Computed values

Crystal; Space group; Case; Functional; Remark; Result
HfTiNi2Cu2Ga2; P-4m2; neutral Hf-on-Cu antisite, 32-atom cell, from the pure elements; DFT-HSE06; doubtful: it includes the strain energy of another functional's geometry; formation energy 1.93 eV
Sc₄HfCu₅(110) surface; P4/mmm; 9.0 Å slab; DFT-HSE06; -; computed band gap 0.00 eV
Mg₂Cd₂S₃Te; Cmmm; -; DFT-HSE06; -; density of states within about 0.4 eV of the Fermi level 0.048 states/eV per atom
LaZn₄(110) surface; Cmcm; 21.3 Å slab; r2SCAN+SOC; doubtful: it includes the strain energy of another functional's geometry; surface energy 1.05 J/m²
KNaTl2Br4; P2/m; In substituting for Tl (site 1 of 2), 1 in 8; DFT-HSE06; doubtful: it includes the strain energy of another functional's geometry; substitution energy 0.50 eV
La6In2CO; Fm-3m; Cl substituting for C, 1 in 4; DFT-PBEsol; -; density of states within about 0.4 eV of the Fermi level 0.610 states/eV per atom
SrTiSn₃(112̄0) surface; P6₃/mmc; 6.9 Å slab; HISS; doubtful: it includes the strain energy of another functional's geometry; surface energy 1.07 J/m²
Ti3Ru2Pt; P4/mmm; (101) surface, 8.8 Å film; DFT-HSE06; -; work function 3.59 eV
TaMo₂CrN₂; P4mm; neutral vacant N site (next to 4 Cr, 1 Mo and 1 Ta), periodic cell with 24 atoms; DFT-r2SCAN; doubtful; "density of states within about 0.4 eV of the Fermi level 0.414 states/eV per atom; spin polarisation near the Fermi level 29.54 %; net spin moment of the cell 8.43 μB; largest spin moment on one atom 2.484 μB"
WCl₂Br₂; Immm; -; B3LYP; -; computed gap between filled and empty levels 1.341 eV
TiSn₄S₅Se₅; -; 2D form; DFT-HSE06; -; "lattice constant a 3.704 Å; lattice constant b 16.16 Å; height between the outermost atoms 3.202 Å"
TaNbMoMn; P4mm; -; MS0; doubtful: it includes the strain energy of another functional's geometry; formation energy -0.16 eV per atom